First-principles data

crystal	space group	system	method	remark	result
CaYLiS3	C2/m	-	SevenNet-l3i5 (machine-learned potential)	-	E_f -1.92 eV/atom
PtNi5	Cmmm	-	PBEsol	-	lowest zone-centre optic mode frequency (negative when imaginary) 145.0 1/cm
orthorhombic Ba-Sn compound BaSn2	Pnma, orthorhombic	-	optB88-vdW	doubtful: it includes the strain energy of another functional's geometry	E_f -0.53 eV/atom
tetragonal Ag2CdSiSe4	I-42m, tetragonal	uniaxially strained by -1% along [001]	PBEsol	-	computed Eg 0.32 eV
trigonal Pt-Cu-Al compound Pt2CuAl6	P-3m1, trigonal	-	r²SCAN	-	cell length a 4.111 Å; c lattice constant 10.28 Å; mass density 6.797 g/cc; average nearest-neighbor distance 2.521 Å
LiYTe2	R3m	-	r2SCAN+D3(BJ)	-	lowest zone-centre optic mode frequency (negative when imaginary) 23.80 1/cm
triclinic Ge4RuP4	P1, triclinic	(001) biaxial strain, ε = +3%	DD-r2SCANH	-	computed direct gap Eg,dir 1.658 eV
monoclinic ordered BaMg0.5Cd0.5Zn2Au2	C2/m, monoclinic	cell parameters taken from Ba2MgInAu4Zn4	vdW-DF3-opt1	-	DOS within ~0.4 eV of EF 0.452 states/eV per atom